DFT results

GGA-PBE run on Si2CGe in P3m1, -2% biaxial strain in the (10-10) plane (remark: doubtful) finished: E_strain = 8.219 meV per atom
PBE+D3(BJ) run on RbCs2I3 in I4/mmm, +3% uniaxial strain along [001], other dimensions held finished: E_strain = 3.471 meV per atom, uniaxial tensile stress (negative in compression) = 0.636 GPa
MACE-MPA-0 (machine-learned potential) run on Al4PSbAs2 in I-4, +1.6% biaxial strain in the (110) plane finished: E_strain = 5.341 meV per atom, ⟨σ∥⟩ (tension positive) = 2.192 GPa
revPBE run on ordered Si0.25Ge0.75 in P-4m2, -2% biaxial strain in the (001) plane (remark: doubtful: it includes the strain energy of another functional's geometry) finished: E_strain = 22.37 meV per atom
LDA run on Mn3Cd2O8 in C2/m, +3% biaxial strain in the (010) plane (remark: doubtful) finished: E_strain = 17.71 meV per atom
GGA-PBEsol run on SnSiO4 in Cmmm, +1.6% uniaxial strain along [100] finished: E_strain = 2.964 meV per atom, uniaxial tensile stress (negative in compression) = 6.278 GPa
SevenNet-l3i5 (machine-learned potential) run on AlW2Hf2C3 in P-3m1, +3% biaxial strain in the (0001) plane, other dimensions held finished: E_strain = 28.55 meV per atom, ⟨σ∥⟩ (tension positive) = 10.91 GPa
rigid-ion Morse (force field) run on Zr2GeSiO8 in I-4, +1.6% uniaxial strain along [100] finished: E_strain = 3.047 meV per atom, uniaxial tensile stress (negative in compression) = 5.980 GPa
PET-OMat-S (machine-learned potential) run on Nb2TaCO2 in Cm, +0.5% uniaxial strain along [010] finished: E_strain = 0.289 meV per atom, uniaxial tensile stress (negative in compression) = 1.606 GPa
GGA-PBEsol run on Ba2In2O5 in Ima2, +2% uniaxial strain along [100] finished: E_strain = 1.741 meV per atom, uniaxial tensile stress (negative in compression) = 1.743 GPa
MACE-MPA-0 (machine-learned potential) run on Cd2Zn2SeTe3 in R3m, -1.2% biaxial strain in the (0001) plane finished: E_strain = 2.293 meV per atom, ⟨σ∥⟩ (tension positive) = -0.988 GPa
GGA-PBE run on ordered RuGe0.75Si0.25 in R3, -1.5% biaxial strain in the (0001) plane, other dimensions held finished: E_strain = 9.560 meV per atom, ⟨σ∥⟩ (tension positive) = -7.157 GPa